{"formula": "NaNbO2", "sg": "No. 194", "xc": "DFT (r2SCAN)", "field gradient Vzz (Na) [×10²¹ V/m²]": -1.35, "field gradient's asymmetry (Na)": 0.00, "quadrupole coupling size (Na) [MHz]": 3.39, "highest NQR line (Na) [MHz]": 1.69, "field gradient Vzz (Nb) [×10²¹ V/m²]": 3.63, "field gradient's asymmetry (Nb)": 0.00}
{"formula": "MgRh4In3", "sg": "No. 139", "xc": "DFT (r2SCAN)", "field gradient Vzz (Mg) [×10²¹ V/m²]": -0.05, "field gradient's asymmetry (Mg)": 0.00, "quadrupole coupling size (Mg) [MHz]": 0.236, "highest NQR line (Mg) [MHz]": 0.071, "field gradient Vzz (Rh) [×10²¹ V/m²]": 0.38, "field gradient's asymmetry (Rh)": 0.85}